r2SCAN gives Hf4O [Cmce] an interband ε2 at 3 eV of 14 and an interband ε2 at 5 eV of 7.0.
r2SCAN predicts that La2Ir3CuGe4 [P-4m2] has an interband ε2 at 0.5 eV of 67, an interband ε2 at 0.75 eV of 69, an interband ε2 at 1 eV of 43, an interband ε2 at 1.25 eV of 29, an interband ε2 at 1.5 eV of 20 and an interband ε2 at 2 eV of 12.
r2SCAN gives Mn3Co2 [R-3m] an interband ε2 at 3 eV of 23 and an interband ε2 at 5 eV of 7.1.
r2SCAN predicts that Pd8GaTe2 [Immm, no. 71] has an interband ε2 at 3 eV of 11 and an interband ε2 at 5 eV of 6.1.